Simulation summary

Ga2O3-SnO2-SiO2 glass (28.4 mol% SnO2 and 22.4 mol% SiO2, balance Ga2O3) | r2SCAN with HSE06's shift (remark: a learned potential made the glass) | n(633 nm): 1.864